crystal	symmetry	system	functional	remark	result
O_i in a-InGaZnO₄ (quench rate 270 K/ps)	-	at a site where it rests at charge 0 as a peroxide ion, with O bonded to Zn at 2.00 Å, In at 2.09 Å, and O bonded to In at 2.12 Å, Zn at 2.27 Å, Zn at 2.32 Å, Fermi level at the conduction band minimum, against ½O2	r2SCAN	a learned potential made the glass; not checked against measurements, and a related check on crystals missed; one site in one model; the holes would rather be in the valence band	formation energy (charge 0) 0.67 eV
polar orthorhombic (Pca21) ZrO2 with Y on 12.5% of the cation sites and compensating vacancies on 3.12% of the O sites	-	stress-free, one quasi-random Zr28Y4O62 cell, single domain, axis 1 the long one and 3 along the polarization as counted from fluorite	r²SCAN+rVV10	not checked against measurements; a more distorted form of the stress-free polar phase is lower	piezoelectric constant e33 -1.02 C/m²; piezoelectric constant e31 -0.22 C/m²; piezoelectric constant e32 -1.27 C/m²; piezoelectric constant e15 0.04 C/m²; piezoelectric constant e24 0.79 C/m²
Ru(0001), with a quarter layer of O in hcp hollows (2×2)	-	surface Ru atom (bonded to 9 Ru, and to S of the adsorbate; 1.2 Å below the adsorbate-free surface's top heavy atom) beside intact adsorbed MeSH, coverage 0.99 per nm²	r²SCAN+rVV10	-	shortest bond length Ru-Ru 2.59 Å; longest bond length Ru-Ru 2.72 Å; bond length Ru-S (to the adsorbate) 2.39 Å
acetic acid adsorbed on TiN(111), with a full layer of O in the places of the next N	-	coverage 1.08 per nm², reacted: split into C2H3O2 (on Ti) and H (on O), 1 O-H bond opened	rev-vdW-DF2	not checked against measurements; an idealized termination; other products may be lower	reactive adsorption energy from the gas (negative if exothermic) -1.10 eV
amorphous In-Ga-Zn oxide (In:Ga:Zn = 2:2:1)	-	O atom (neighbours Ga at 1.82 Å (which has 4 O), In at 2.11 Å (5 O), In at 2.27 Å (6 O); 2.36 Å from the defect) at interstitial H (charge -1; as H on metal; nearest metals In at 2.0 Å, Ga at 2.1 Å, In at 2.2 Å, Ga at 2.6 Å and Ga at 3.0 Å)	LAK on r²SCAN geometries	such values missed their lab check; a learned potential made the glass; usually not the lowest form at this charge	quadrupole coupling C_Q of ¹⁷O -4.79 MHz; field-gradient asymmetry η 0.85
Ca and Ti co-doped wurtzite GaN (12.5% and 12.5% of cation sites, respectively)	-	0 GPa, one Ga₃₆Ca₆Ti₆N₄₈ quasirandom supercell, spatially uniform +P to −P switching through P6_3/mmc	r2SCAN	the same calculation in r2SCAN+rVV10 missed its lab check; real films switch at far lower fields	intrinsic coercive field from the path's steepest slope (forward) 30.2 MV/cm; intrinsic coercive field from the path's steepest slope (backward) 29.8 MV/cm
3C-SiC	F4̄3m	interstitial H (Hᵢ) diffusion, path: the lowest for long-range travel, charge +1	r2SCAN	not checked against measurements	migration barrier 0.55 eV; migration volume (positive if pressure raises the barrier) -0.9 Å³; slope of the migration barrier with tensile biaxial strain in the (001) plane (minimum over orientations) -6 meV/%; slope of the migration barrier with tensile biaxial strain in the (001) plane (maximum over orientations) 62 meV/%; slope of the migration barrier with tensile strain under uniaxial stress along [110] (minimum over orientations) -4 meV/%; slope of the migration barrier with tensile strain under uniaxial stress along [110] (maximum over orientations) 70 meV/%
Al_Ta in the TaN(001)/a-Al₂O₃/TaN(001) stack with 4.8 excess O per nm²	-	electrode plane in contact with the oxide, interface 1, first shell of 5 N + 1 O, defect coverage 8.0×10¹³ cm⁻²	LAK	one site in one model	Bader charge of the Al atom 2.53 e